DFT results

formula; space group; system; method; remark; result
diamond cubic Si; Fd-3m; interstitial Na, charge +1; DFT (PBEsol); its small supercell probably lowers the symmetry; "smallest eigenvalue of the on-site force-constant matrix of Na 8.3 eV/Å²; on-site force constant of Na along the intermediate principal axis 8.3 eV/Å²; on-site force constant of Na along the stiffest direction 8.4 eV/Å²"
IGZO; R3m; sodium on the gallium site, ordered model, charge -2; DFT (PBEsol); its small supercell probably lowers the symmetry; "smallest eigenvalue of the on-site force-constant matrix of Na 6.9 eV/Å²; on-site force constant of Na along the intermediate principal axis 7.9 eV/Å²; on-site force constant of Na along the stiffest direction 7.9 eV/Å²"
C; Fd-3m; interstitial Na, charge +1; DFT (r2SCAN); -; onsite force constant Φii of the sodium atom along any direction 56.3 eV/Å²
wurtzite zinc monoxide; -; sodium on the zinc site, charge -1; DFT (PBEsol); -; "smallest eigenvalue of the on-site force-constant matrix of Na 5.9 eV/Å²; on-site force constant of Na along the intermediate principal axis 6.6 eV/Å²; on-site force constant of Na along the stiffest direction 6.6 eV/Å²"
zinc-blende gallium monoarsenide; -; sodium on the gallium site, charge -2; DFT (PBEsol); "its small supercell probably lowers the symmetry; rough, as an atom is too loosely held to be harmonic"; "smallest eigenvalue of the on-site force-constant matrix of Na 5.2 eV/Å²; on-site force constant of Na along the intermediate principal axis 5.2 eV/Å²; on-site force constant of Na along the stiffest direction 5.3 eV/Å²"
zinc-blende boron nitride; -; sodium on the boron site, charge -2; DFT (PBEsol); -; onsite force constant Φii of the sodium atom along any direction 22.7 eV/Å²
alpha-Ga2O3; R-3c; Na on Ga's site, charge -2; DFT (PBEsol); -; "smallest eigenvalue of the on-site force-constant matrix of Na 6.7 eV/Å²; on-site force constant of Na along the intermediate principal axis 10.4 eV/Å²; on-site force constant of Na along the stiffest direction 10.4 eV/Å²"
beta-carborundum; -; sodium on the carbon site, charge +3, Na relaxed off the site; DFT (r2SCAN); rough, as an atom is too loosely held to be harmonic; "smallest eigenvalue of the on-site force-constant matrix of Na 4.8 eV/Å²; on-site force constant of Na along the intermediate principal axis 10.8 eV/Å²; on-site force constant of Na along the stiffest direction 12.5 eV/Å²"
sapphire (aluminium oxide); -; interstitial sodium, charge +1; DFT (r2SCAN); -; "smallest eigenvalue of the on-site force-constant matrix of Na 16.6 eV/Å²; on-site force constant of Na along the intermediate principal axis 16.6 eV/Å²; on-site force constant of Na along the stiffest direction 29.5 eV/Å²"
bixbyite In2O3; Ia-3; Na on In's site, C2-symmetric In site, neutral; DFT (PBEsol); -; "smallest eigenvalue of the on-site force-constant matrix of Na 5.0 eV/Å²; on-site force constant of Na along the intermediate principal axis 6.6 eV/Å²; on-site force constant of Na along the stiffest direction 7.4 eV/Å²"